Ti2Pd2InSb (Fdd2), neutral Pd-on-In antisite, 24-atom cell by DFT-r2SCAN -> average outward breathing displacement of the defect's nearest neighbours -0.021 Å, maximum host-atom displacement 0.103 Å
KVSe2 (P63/mmc), (11-20) surface, 3.5 Å film by HSE12 (remark: doubtful: the cells may differ in a second way, such as a distortion that only some of them made, so their differences needn't come from the stated change) -> ionization potential (IP) 4.8 eV
Mg4VO5 (I4/m), (001) surface, 6.4 Å film by r²SCAN+D3(BJ)-ATM (remark: not the ground state) -> surface energy γ 1.3 J/m2
Nb3WC4 (R-3m, No. 166), (11-20) face, 4.7 Å film by r²SCAN+SOC -> electron work function 4.2 eV
ZrTi2Pt4Si4 (Imm2, No. 44) by PET-OMat-S (machine-learned potential) -> S-wave velocity of the polycrystalline material 2.684 km s⁻¹, ΘD (elastic) 356.3 K
K2H2SSe (P-1, No. 2) by r²SCAN+D3(BJ) -> effective mass of electrons 0.40 m_e
Zr3TiB2 (Cm) by rSCAN (remark: doubtful: it includes the strain energy of another functional's geometry) -> energy relative to the composition-weighted average of Zr2B and Ti2B in their C2/m forms 38.23 meV per atom
LuWO4Cl (P-1), I substituting for Cl, 1 in 4 by DFT-r2SCAN (remark: doubtful: it includes the strain energy of another functional's geometry) -> substitution energy E_sub 1.3 eV
ordered Hf0.5Zr0.5GeAs (P4mm, No. 99) by DFT-HSE06 -> density of electronic states g(E) within roughly 0.4 eV on either side of the Fermi level 0.262 states/eV per atom
Cu2ZnGeS3Te (Cm, No. 8), neutral Zn_{Te}, 32-atom cell, from the pure elements by r²SCAN+SOC (remark: doubtful: it includes the strain energy of another functional's geometry) -> defect formation energy 1.7 eV
SrAgAl2Si (Imm2, No. 44), (010) face, 8.8 Å film by DFT-r2SCAN -> density of electronic states g(E) within roughly 0.2 eV on either side of the Fermi level 0.308 states/eV per atom
Sc2C (P-3m1, No. 164), Sb_{Sc}, 1 in 18 by vdW-DF2 -> density of electronic states g(E) within roughly 0.4 eV on either side of the Fermi level 0.827 states/eV per atom
KScSe2 (R-3m, No. 166), (11-20) face, 3.9 Å film by DFT-HSE06 -> ionization potential (IP) 5.7 eV
VMoTaO6 (P-42_1m, No. 113), (100) face, 9.5 Å film by DFT-PBEsol -> surface energy γ 1.4 J/m2
BaTiAs2O8 (P-3), P substituting for As, 1 in 6 by DD-r²SCANH -> calculated maximum gap around the Fermi energy 5.905 eV, calculated energy gap between occupied and unoccupied states 5.905 eV
BeAg2SiTe2Se2 (C2) by DFT-r2SCAN (remark: doubtful) -> mh* (harmonic average over directions) 0.759 m_e